{"formula": "Sc₂AgTiN₄", "sg": "P6̄m2", "xc": "GGA-PBEsol", "lattice constant a [Å]": 3.578, "lattice constant c [Å]": 9.201}
{"formula": "Ge₃Sn", "sg": "P3m1", "xc": "GGA-PBE", "lattice constant a [Å]": 4.219, "lattice constant c [Å]": 6.974}
{"formula": "Ti₅C₂N₃", "sg": "R3̄m", "case": "B_{C} center, x_B = 25%", "xc": "GGA-PBEsol", "lattice constant a [Å]": 3.005, "lattice constant c [Å]": 37.02, "average distance from the impurity site to the 6 nearest atoms [Å]": 2.191, "ΔV_atom/V_atom [%]": 1.166}
{"formula": "Sr2CuO3", "sg": "Immm", "case": "Y substituting for Sr, 25% Y", "xc": "GGA-PBEsol", "lattice constant a [Å]": 3.407, "lattice constant b [Å]": 3.854, "lattice constant c [Å]": 12.73, "average distance from the impurity site to the 7 nearest atoms [Å]": 2.463, "ΔV_atom/V_atom [%]": -1.885}